crystal	case	method	remark	result
H-covered Si(110)	neutral Te atom on Si's site, 1.25 nm² cell	r2SCAN+rVV10	includes a rearrangement of the surface	mean Te–host bond distance with Te in the 2nd atomic layer 2.60 Å
clean Si(001)-2×1 whose outermost atomic layer is Sb	reaction Te (adatom) + Sb (top layer) → Te (top layer) + Sb (adatom) (incorporation of an adatom), 2.36 nm² cell	r2SCAN+rVV10	-	d_avg(Te–host) for the Te adatom's bonds 2.78 Å; avg. Te-host bond distance (top-layer site) 2.64 Å